rhombohedral AsCl<sub>3</sub> in R-3, 4 GPa | GW (G0W0@PBE) | calculated E<sub>gap</sub> 5.13 eV